compound & symmetry & case & theory & result \\
\hline
Hf$_2$ZnAl$_3$ & R$\bar{3}$m, #166 & - & r²SCAN & bulk modulus 128 GPa \\
Mn2WO6 & P312 & - & r2SCAN+rVV10 & net spin moment 0.22 μB per atom \\
Li2Ba2Pt13Ga2 & C2/m & no spin & r²SCAN & volume 17.7 Å^3/atom \\
silver tetraiodobismuthate & Imma, #74 & - & r2SCAN with spin-orbit coupling & spin splitting at the top of the valence band with the r2SCAN meta-GGA 0.000 meV; Rashba parameter at the VBM (r2SCAN) 0.00 eV Å; CB-edge spin splitting Δ$_c$ from r2SCAN 0.000 meV; r²SCAN conduction-band-edge Rashba constant 0.00 eV Å; valley splitting Δ$_v$ of the valence band edge at the r²SCAN level 0.000 meV \\
KMgTlAs2 & I-4m2 & - & HSEsol & calculated E$_g$^dir 0.15 eV; theoretical density 5.09 g/cc \\
Ti2MnCo & Fm-3m & - & r²SCAN & highest magnetic moment on any atom 0.81 Bohr magnetons; saturation magnetization 0.00 T; abs((N_↑ − N_↓)/(N_↑ + N_↓)) at E$_F$ 0.0 %; lowest energy among non-FM spin configurations, referenced to FM -21 meV per magnetic atom \\
Ta3Os & Pm-3n & - & r²SCAN & shear elastic modulus 118 GPa; Young's modulus of elasticity 307 GPa \\
UNbO$_4$(OH)$_2$ & Pc, #7 & - & HSE & calculated E$_{gap}$ 3.50 eV \\